CoS (P42/mnm) by r2SCAN -> spin polarisation of a current along its best direction 0.0 %, largest altermagnetic splitting 0.00 eV, mean altermagnetic splitting 0.000 eV, lead of the best altermagnetic order over the best other -36.1 meV per magnetic atom
tetragonal CoO4Te (I41md) by r²SCAN+U -> spin polarisation of a current along its best direction 0.0 %, largest altermagnetic splitting 0.00 eV, mean altermagnetic splitting 0.000 eV, lead of the best altermagnetic order over the best other -1.8 meV per magnetic atom
NaFeZr2F11 (C2/m) by r²SCAN+U -> spin polarisation of a current along its best direction 0.0 %, largest altermagnetic splitting 0.00 eV, mean altermagnetic splitting 0.000 eV
orthorhombic Cr2CsOS2 (Pmma) by r²SCAN+rVV10 -> spin polarisation of a current along its best direction 28 %, largest altermagnetic splitting 0.28 eV, mean altermagnetic splitting 0.052 eV, lead of the best altermagnetic order over the best other 1.8 meV per magnetic atom
hexagonal Br3MnRb (P63/mmc) by r2SCAN -> spin polarisation of a current along its best direction 0.0 %, largest altermagnetic splitting 0.00 eV, mean altermagnetic splitting 0.000 eV, lead of the best altermagnetic order over the best other -0.6 meV per magnetic atom
Li4CuF7 (F-43m) by r2SCAN -> spin polarisation of a current along its best direction 0.0 %, largest altermagnetic splitting 0.00 eV, mean altermagnetic splitting 0.000 eV
monoclinic ReO2 (P21/c) by r2SCAN -> spin polarisation of a current along its best direction 0.0 %, largest altermagnetic splitting 0.00 eV, mean altermagnetic splitting 0.000 eV, lead of the best altermagnetic order over the best other -18.3 meV per magnetic atom
monoclinic CoF6K3 (P21/c) by r²SCAN+U -> spin polarisation of a current along its best direction 0.0 %, largest altermagnetic splitting 0.00 eV, mean altermagnetic splitting 0.000 eV, lead of the best altermagnetic order over the best other -0.2 meV per magnetic atom